{"formula": "HBr/m-HfO2(-111) at a coverage of 1.5 HBr per nm², starting from the clean surface", "case": "1.31 nm² cell", "xc": "HSE06//r2SCAN+rVV10", "HOMO level of the slab's upper half relative to vacuum [eV]": -7.52, "lowest empty level of the top half of the slab, measured from vacuum [eV]": -2.19}
{"formula": "anatase TiO2(001) with 7.0 HF per nm² adsorbed on the clean surface", "case": "1.28 nm² cell", "xc": "HSE06//r2SCAN+rVV10", "remark": "a rebuilt layer, which a real surface needn't reach; the starting surface has a lower form", "HOMO level of the slab's upper half relative to vacuum [eV]": -8.39, "lowest empty level of the top half of the slab, measured from vacuum [eV]": -4.51}
{"formula": "initially bare 4H-SiC(11-20), after adsorbing 3.7 F per nm²", "case": "1.07 nm² cell", "xc": "r2SCAN+rVV10", "remark": "this method missed its lab check on level shifts", "HOMO level of the slab's upper half relative to vacuum [eV]": -6.52, "lowest empty level of the top half of the slab, measured from vacuum [eV]": -5.43}
{"formula": "initially clean m-ZrO2(001) after O → 2 Cl exchange at 2.8 O/nm² (rearranged structure)", "case": "1.07 nm² cell", "xc": "r2SCAN+rVV10", "remark": "a rebuilt layer, which a real surface needn't reach", "HOMO level of the slab's upper half relative to vacuum [eV]": -8.09, "lowest empty level of the top half of the slab, measured from vacuum [eV]": -3.94}
{"formula": "HBr-modified α-Al2O3(1-102) (8.2 molecules/nm² adsorbed on the bare surface)", "case": "1.22 nm² cell", "xc": "HSE06//r2SCAN+rVV10", "remark": "a rebuilt layer, which a real surface needn't reach", "HOMO level of the slab's upper half relative to vacuum [eV]": -8.04, "lowest empty level of the top half of the slab, measured from vacuum [eV]": -3.43}
{"formula": "diamond(111), with one H on each top C atom, after adsorbing 6.8 HF per nm²", "case": "0.88 nm² cell", "xc": "HSE06//r2SCAN+rVV10", "remark": "a rebuilt layer, which a real surface needn't reach; r2SCAN+rVV10 missed its lab check on level shifts", "HOMO level of the slab's upper half relative to vacuum [eV]": -5.25, "lowest empty level of the top half of the slab, measured from vacuum [eV]": -1.04}
{"formula": "dimerized Ge(100)-(2×1) surface with one H per dimer atom, after 3.1 O/nm² are adsorbed", "case": "1.28 nm² cell", "xc": "HSE06//r2SCAN+rVV10", "remark": "a rebuilt layer, which a real surface needn't reach; r2SCAN+rVV10 missed its lab check on level shifts", "HOMO level of the slab's upper half relative to vacuum [eV]": -5.26, "lowest empty level of the top half of the slab, measured from vacuum [eV]": -3.42}
{"formula": "initially bare Si0.5Ge0.5(100)-p(2×2) with buckled dimers after adsorption of 9.8 Cl per nm²", "case": "1.23 nm² cell", "xc": "HSE06//r2SCAN+rVV10", "remark": "a rebuilt layer, which a real surface needn't reach; one random arrangement of the alloy; r2SCAN+rVV10 missed its lab check on level shifts", "HOMO level of the slab's upper half relative to vacuum [eV]": -5.85, "lowest empty level of the top half of the slab, measured from vacuum [eV]": -4.41}